Calculated properties

Calculations on GeFBr (C2/m) with r²SCAN+rVV10 (remark: doubtful) yield a CBM effective mass of 0.57 m0.
Calculations on VHg5Ag2 (I4/mmm) with PBEsol+DMFT yield a computed bandgap energy of 0.00 eV.
Calculations on WCo4NiSi9 (R3m) with MACE-MPA-0 (machine-learned potential) yield a formation energy of -0.38 eV atom⁻¹.
With PBEsol, we obtain for Ti4TaGe5 (P4/mmm) an atomic volume of 15.6 Å3/atom.
With GFN1-xTB (tight binding), we obtain for anti-CdI2-type dititanium oxide (+1% [0001] uniaxial strain) a D(E) averaged from about 0.2 eV below to about 0.2 eV above EF of 2.385 states/eV per atom, an average band velocity magnitude at EF of 0.771 10⁵ m/s, an E(ε) − E(0) of 1.265 meV/atom and a uniaxial stress (+ tensile, − compressive) of 1.932 GPa.
With HSE06, we obtain for BaAg2TlSe4 (I-42m) a D(E) averaged from about 0.2 eV below to about 0.2 eV above EF of 0.209 states/eV per atom.
With PBEsol, we obtain for Zn2Si2P3Sb (C2) a CBM effective mass of 0.27 m0.
Calculations on V7Zn (I4/mmm) with PET-OMat-S (machine-learned potential) (remark: without LO-TO splitting) yield a maximum zone-center phonon frequency (no LO-TO splitting) of 269 1/cm.
Calculations on NbCo2 (C2/m) with r2SCAN (remark: doubtful: it relaxed to a cell whose proportions differ from the given one's by over 8%) yield a longitudinal wave speed cL in a polycrystal of 5.369 km s⁻¹, a polycrystalline transverse sound velocity of 2.386 km s⁻¹ and a Debye temperature ΘD from the average sound velocity of 340.7 K. Measurements on NbCo2 (MgCu2 type, Fd-3m) find a Debye temperature of 495 K (calorimetric, extrapolated to 0 K).
With PET-MAD-S 1.6 (machine-learned potential), we obtain for YSc4AlN6 (P2/m) a lowest optical phonon frequency at Γ (imaginary shown as negative) of -51.36 1/cm.
With HSE06+D3(BJ), we obtain for C30H16N9 (P-1) (under 2 GPa) (remark: doubtful: the run may have ended in a false, metastable or unconverged electronic or spin state) a computed bandgap energy of 0.00 eV.
With HISS, we obtain for CH7P7O4 (Pc) (-1% equibiaxial strain in (100)) a computed bandgap energy of 2.20 eV.
With GFN1-xTB (tight binding), we obtain for NbPtS2Se2 (Pm) (under 1 GPa) (remark: doubtful: it relaxed to a cell whose proportions differ from the given one's by over 8%) a D(E) averaged from about 0.2 eV below to about 0.2 eV above EF of 0.632 states/eV per atom.
Calculations on NbIrCo2 (Amm2) (-2% [010] uniaxial strain) with PBEsol+DMFT yield a largest long-lived d-shell local moment in the paramagnetic state of 0.319 μ_B, a maximum equal-time d-shell moment of 1.724 μ_B and a QP mass enhancement of 1.477.
With BEEF-vdW, we obtain for Li2ZnGeS4 (Aem2) (remark: doubtful) a CBM effective mass of 0.83 m0.
With PBEsol, we obtain for HfSc2Pt2Ag3 (Amm2) a D(E) averaged from about 0.2 eV below to about 0.2 eV above EF of 0.586 states/eV per atom.